Computed values

crystal & space group & theory & remark & hole mass (harmonic mean over directions) [m_e] \\
\hline
Ba2SrO3 & Immm & mBEEF & doubtful & 1.033 \\